PET-OMAD-S (machine-learned potential) predicts that ordered ZnGeP1.5As0.5 (C2) has a ΔH_f of -0.19 eV/atom.
r²SCAN predicts that Al9WNbZr (Fmm2) (remark: doubtful) has an electron-phonon coupling constant λ of 0.109 and an electron mean free path (EMFP) at 300 K of 22.30 nm.
HISS gives CuPt3 (P4/mmm) an average DOS within approximately ±0.4 eV of the Fermi level of 0.788 states/eV per atom.
r²SCAN predicts that ZnAc2O4 (I4/mmm) has a ΔH_f of -3.02 eV/atom.